{"compound": "(100) double perovskite Ba2YReO6 surface", "method": "RPBE", "E_ad of H using RPBE [eV]": -0.29}
{"compound": "Zr2CN", "space_group": "P4/nmm", "method": "r²SCAN", "shear modulus [GPa]": 182, "E-modulus [GPa]": 437}
{"compound": "Pb2Y2O7", "space_group": "Fd-3m", "method": "r2SCAN, quasi-harmonic to first order", "mean linear thermal expansion coefficient at 300 K from r2SCAN [ppm/K]": 9.6, "linear thermal expansivity α averaged from 300 K to 1000 K using the r2SCAN meta-GGA [ppm/K]": 10.8, "average Grüneisen parameter at 300 K (r2SCAN)": 1.81, "α_V B_T (300 K, r²SCAN) [MPa/K]": 4.44}
{"compound": "Na2Mg3Fe5O10", "space_group": "No. 2", "method": "r2SCAN+U+rVV10", "V/N [Å3/atom]": 10}
{"compound": "Mo26Sb", "space_group": "No. 229", "method": "DFT-LDA", "formation enthalpy [eV atom⁻¹]": 0.0}
{"compound": "P20S3", "space_group": "Pc", "method": "HSE", "calculated energy band gap [eV]": 1.2}
{"compound": "Nd2Ni2Al", "space_group": "Immm", "system": "(001) surface, no spin", "method": "r²SCAN", "specific surface energy [J/m^2]": 1.0}
{"compound": "1T-NiTe2", "method": "r²SCAN", "net magnetization [Bohr magnetons per atom]": 0.0}
{"compound": "Bi3AsO6", "space_group": "P-1", "system": "(100) surface, against: water", "method": "HSE06, as a correction to r2SCAN+rVV10", "IP (HSE06) [eV]": 5.82, "depth of the HSE06 conduction band minimum below the vacuum level [eV]": 2.44}
{"compound": "MgIn2S4", "space_group": "No. 62", "method": "G0W0 with spin-orbit coupling", "calculated energy band gap [eV]": 3.1}
{"compound": "FeNiGa6", "space_group": "No. 31", "method": "r2SCAN+rVV10", "V/N [Å3/atom]": 15}
{"compound": "PdPtGe2", "space_group": "P21/m", "method": "r²SCAN", "calculated density [g/cm^3]": 11.37, "energy relative to competing phases [meV per atom]": -9, "cohesive energy per atom [eV atom⁻¹]": 4.85, "density of states at the Fermi level [per eV per atom]": 0.26}
{"compound": "TiTaOs2", "space_group": "No. 225", "method": "r²SCAN", "B_0 [GPa]": 286}
{"compound": "Sm3AsS3", "space_group": "No. 161", "method": "r2SCAN+rVV10", "formation enthalpy [eV atom⁻¹]": -2.2}
{"compound": "Ca5V3O13", "space_group": "P-6", "method": "derived from HSE06, and from the study of self-trapping (r2SCAN+rVV10, with the carrier's self-interaction removed)", "calculated band gap E_g less the depth of the STH state [eV]": 1.68}
{"compound": "ZnIn2Se2S2", "space_group": "F-43m", "system": "(210) surface", "method": "r²SCAN", "specific surface energy [J/m^2]": 0.4}
{"compound": "La4Y2O9", "space_group": "C2/m", "method": "r²SCAN", "shear modulus [GPa]": 30, "E-modulus [GPa]": 83}
{"compound": "Ni18ZnGa11Al6", "space_group": "No. 189", "method": "r²SCAN", "formation enthalpy [eV atom⁻¹]": -0.4}
{"compound": "Sc2Se3", "space_group": "No. 70", "method": "an optimally tuned hybrid (PBE-based)", "optimally tuned short-range exact-exchange fraction [%]": 34.1, "mean-square spread of the Wannier orbital chosen for optimal tuning [Å²]": 2.53}
{"compound": "TiCl3F", "space_group": "No. 88", "method": "r²SCAN", "calculated density [g/cm^3]": 2.30, "energy relative to competing phases [meV per atom]": 40, "cohesive energy per atom [eV atom⁻¹]": 4.14}
{"compound": "wurtzite AlSb", "space_group": "P63mc", "expt.": "AlSb (F-43m): formation enthalpy -50.2 kJ/mol", "method": "r²SCAN", "formation enthalpy [eV atom⁻¹]": -0.3}
{"compound": "TaWC2", "space_group": "P63/mmc", "method": "r²SCAN", "shear modulus [GPa]": 246, "E-modulus [GPa]": 599}
{"compound": "HfCoAs", "space_group": "Pnma", "system": "(112) surface, no spin", "method": "r²SCAN", "vacuum work function [eV]": 4.2}
{"compound": "K7Ga9S16", "space_group": "No. 1", "method": "r2SCAN+rVV10", "shear modulus [GPa]": 17, "E-modulus [GPa]": 43}
{"compound": "(210) Li3NbSe4 surface", "space_group": "No. 33", "method": "r2SCAN+rVV10", "specific surface energy [J/m^2]": 0.3}
{"compound": "pyrochlore Y2Ge2O7", "method": "TASK", "excess of the minimum direct energy gap over E_g (DFT, TASK functional) [eV]": 0.17}
{"compound": "VCoSb", "space_group": "No. 25", "method": "r²SCAN", "formation enthalpy [eV atom⁻¹]": -0.2}
{"compound": "Chevrel-phase Li2Mo3S4", "method": "r²SCAN", "B_0 [GPa]": 72}
{"compound": "CeMnGe", "space_group": "No. 129", "method": "r²SCAN", "V/N [Å3/atom]": 22}
{"compound": "V2O5", "space_group": "I4/m", "method": "r2SCAN+D4", "average surface energy of the equilibrium crystal shape [J/m^2]": 0.22, "fraction of the Wulff shape covered by the predominant {hkl} family [%]": 82, "flatness of the equilibrium crystal shape": 1, "elongation of the equilibrium crystal shape": 3, "Wulff shape sphericity Ψ": 0.74, "formation energy of a 5-nanometer particle [eV atom⁻¹]": -2.431}
{"compound": "Ac2AlP3", "space_group": "No. 62", "method": "HSE", "calculated smallest valence-to-conduction band separation at the same k-point [eV]": 0.42}
{"compound": "Ag15Cd4O20", "space_group": "R3", "method": "r²SCAN", "V/N [Å3/atom]": 13}